Calculated properties

a shorted capacitor of polar (Pca21) Hf0.5Zr0.5O2 (001) between W(110) electrodes, 8 cation planes thick, ordered alloy, bcc W strained to fit the film, abrupt single-domain model, polarization counted from cubic fluorite, with V in place of all the outermost cations and 1/2 O added for each outermost cation at its top interface, polarized away from the top interface by LDA on r2SCAN+rVV10 geometries (remark: not checked against measurements; sensitive to spin) → out-of-plane electric field in the film (negative if it opposes the polarization) -0.4 MV/cm